DFT results

According to DD-PBE0 on HSE06 geometries, a vacant nitrogen site in wurtzite GaN (charge state 0, total spin 1/2, point group approx. Cs) has a net spin on all the Ga atoms of 0.65 electrons and a net spin on all the N atoms of 0.35 electrons.
At the HSE06 level, an oxygen interstitial in β-Ga2O3 (+1 charge state, S = 1/2, symmetry close to C1) shows a net spin on all the Ga atoms of -0.01 electrons and a net spin on all the O atoms of 1.00 electrons.
According to HSE06, a platinum dopant on a gallium site in ZnGaInO4 (No. 10) (S = 1/2 center in charge state +2, symmetry close to C1, host with ordered rows of Ga and Zn) has a net spin on all the Ga atoms of 0.02 electrons, a net spin on all the In atoms of 0.00 electrons, a net spin on all the O atoms of 0.52 electrons, a net spin on all the Pt atoms of 0.45 electrons and a net spin on all the Zn atoms of 0.01 electrons.
At the HSE06 level, a gallium dopant on a silicon site in alpha-quartz SiO2 (q = +1, S = 1, approximate C1 symmetry) (remark: HSE06, which gave the structure, may spread the hole too far) shows a net spin on all the Ga atoms of -0.01 electrons, a net spin on all the O atoms of 2.05 electrons and a net spin on all the Si atoms of -0.04 electrons.
At the PBEsol on HSE06 geometries level, a vacant gallium site in zinc-blende GaP (q = -2, S = 1/2, approximately C_3v symmetry) shows a net spin on all the Ga atoms of 0.12 electrons and a net spin on all the P atoms of 0.89 electrons.